Computed values

With r2SCAN, we obtain for off-center substitutional O at the Mo site in Mo (Im3̄m) (remark: not checked against measurements) a defect formation energy relative to the lowest-energy O site of 0.43 eV.